Calculated properties

rev-vdW-DF2 run on ZnFeTe₂ (P-4m2, no. 115), +3.6% biaxial strain in the (001) plane finished: magnetic moment = 0.00 Bohr magnetons per atom
LDA run on Zn₅MnO₆ (P3m1, no. 156), +3% uniaxial strain along [11-20] finished: magnetic moment = 0.41 Bohr magnetons per atom
PBE run on Ru₂CeSi₂ (I4/mmm, no. 139), -2% biaxial strain in the (100) plane finished: magnetic moment = 0.00 Bohr magnetons per atom
LDA run on Bi₂MnP₂I₂ (R-3m, no. 166), -1.5% biaxial strain in the (0001) plane, other dimensions held finished: magnetic moment = 0.64 Bohr magnetons per atom
PBE+U run on K6Cr2O7 (P21/c) finished: magnetic moment = 0.00 Bohr magnetons per atom
rev-vdW-DF2 run on Mo₃VSTe₇ (P3m1, no. 156) finished: magnetic moment = 0.07 Bohr magnetons per atom
PBE run on MnGeO3 (R3c) finished: magnetic moment = 0.00 Bohr magnetons per atom
PBE run on CsCrP2Te7 (C2) finished: magnetic moment = 0.27 Bohr magnetons per atom
PBE run on GaPd₁₂V₃ (P-6m2, no. 187) finished: magnetic moment = 0.08 Bohr magnetons per atom
PBE run on CrCoSi6As6 (P21) finished: magnetic moment = 0.21 Bohr magnetons per atom
PBE+U run on CoRu₂Ba₃O₉ (P-3m1, no. 164) finished: magnetic moment = 0.27 Bohr magnetons per atom
PBEsol run on IrCeSi₃ (I4mm, no. 107) finished: magnetic moment = 0.06 Bohr magnetons per atom